First-principles data

Task: estimate the HSE06 result for V6CN5 (Amm2, orthorhombic).
Answer: calculated band gap 0.00 eV

Task: estimate the PBEsol result for ZnCd3Te3Se (R3m).
Answer: calculated band gap 0.59 eV

Task: estimate the HSE06+D3(BJ) result for Hf6TeSe3 (Amm2, orthorhombic) (+0.5% biaxial strain in the (001) plane).
Answer: calculated band gap 0.00 eV

Task: estimate the HSE06 result for the Ta-Zn-Ga-Mg compound TaZnGaMg (I-4m2, tetragonal).
Answer: calculated band gap 0.00 eV

Task: estimate the r2SCAN-L result for BaGeSb (P-6m2, hexagonal).
Answer: calculated band gap 0.00 eV

Q: What does HSE06 give for TaSi (tantalum silicide) (I41md, tetragonal)?
A: The calculated band gap is 0.00 eV.

Task: estimate the MN12-SX result for Al2B4N3P3 (C222).
Answer: calculated band gap 1.15 eV

Q: What does HSE06 give for AuInTe4 (gold indium telluride) (C2/m, monoclinic) (+3% biaxial strain in the (001) plane)?
A: The calculated band gap is 0.00 eV.